First-principles data

We ran DFT-LDA on ZrS$_2$ (zirconium disulfide) (space group P2$_1$/c) and found that its hole eff. mass (directional harmonic avg.) is 0.425 m_0.

When K$_6$HgTe$_4$ (space group P6$_3$mc) is calculated with DFT (PBE), the hole eff. mass (directional harmonic avg.) is 0.771 m_0.

When AlGaP$_2$ (space group P3m1) is calculated with PBE+D4, the hole eff. mass (directional harmonic avg.) is 0.317 m_0.

When Cd$_2$SSe (space group P3m1) (-1% biaxial strain in the (0001) plane) is calculated with PBE+D4, the hole eff. mass (directional harmonic avg.) is 0.252 m_0, the strain energy per atom is 1.429 meV atom⁻¹ and the mean in-plane stress σ$_∥$ (positive = tensile) is -0.874 GPa.

When GeSi$_7$ (space group I-42m) is calculated with DFT (PBE), the hole eff. mass (directional harmonic avg.) is 0.204 m_0, the isotropic shear modulus μ (Hill approximation) is 61.10 GPa, the isotropic Young's modulus in the Voigt–Reuss–Hill (VRH) scheme is 148.0 GPa, the elastic constant C$_{11}$ is 147.7 GPa and the elastic constant C$_{12}$ is 54.14 GPa.

We ran TPSS on Al$_2$S$_2$Te (space group I4$_1$md) (on the lattice of Ga2S2Te) and found that its hole eff. mass (directional harmonic avg.) is 1.794 m_0.

When GeSiP$_2$ (space group P3m1) (at 2 GPa) is calculated with GLLB-SC, the hole eff. mass (directional harmonic avg.) is 0.411 m_0.

We ran PBEsol+D3 on MgB$_2$Cl$_8$ (space group P-3m1) (remark: doubtful) and found that its hole eff. mass (directional harmonic avg.) is 2.741 m_0.

When CsPbBr$_2$Cl (space group P4/mmm) (-1.6% biaxial strain in the (100) plane) is calculated with DFT (PBEsol), the hole eff. mass (directional harmonic avg.) is 0.133 m_0, the strain energy per atom is 4.210 meV atom⁻¹ and the mean in-plane stress σ$_∥$ (positive = tensile) is -1.074 GPa.

When Cs$_2$BaV$_4$O$_{12}$ (space group P4/mmm) is calculated with TPSS, the hole eff. mass (directional harmonic avg.) is 2.945 m_0.

When SnGeO$_4$ (space group Pmn2$_1$) (+1% uniaxial strain along [100]) is calculated with mBJ, the hole eff. mass (directional harmonic avg.) is 1.891 m_0.

We ran WC on marcasite iron disulfide (+3% biaxial strain in the (001) plane) (remark: doubtful) and found that its hole eff. mass (directional harmonic avg.) is 0.892 m_0.

When GeSi2 (space group Cm) (+1.5% uniaxial strain along [001]) is calculated with DFT-LDA, the hole eff. mass (directional harmonic avg.) is 0.167 m_0.

We ran DFT (PBE) on Ge$_5$SnN$_8$ (space group Pm) (-0.5% biaxial strain in the (100) plane) (remark: doubtful) and found that its hole eff. mass (directional harmonic avg.) is 4.325 m_0.

When Ga$_3$Al$_2$BN$_6$ (space group Cm) (at 2 GPa) is calculated with DFT-LDA, the hole eff. mass (directional harmonic avg.) is 0.785 m_0.

When Sc$_2$InGaO$_6$ (space group R3) is calculated with rSCAN, the hole eff. mass (directional harmonic avg.) is 1.498 m_0.